{"formula": "1,3-dimethylimidazol-2-ylidene adsorbed on amorphous SiO2 with 4.1 Si-CH3 per nm²", "case": "coverage 0.69 per nm², intact", "xc": "RPBE-D3//r2SCAN+rVV10", "remark": "not checked against measurements; one small patch, and a learned potential made the glass", "adsorption energy (negative if bound) [eV]": -0.77}
{"formula": "Hf(OEt)4 adsorbed on Si(100)-(2×1), with one H on each dimer atom", "case": "coverage 0.42 per nm², intact", "xc": "RPBE-D3//r2SCAN+rVV10", "remark": "not checked against measurements; counts from the monomer, though the vapour can be largely dimers", "adsorption energy (negative if bound) [eV]": -0.62}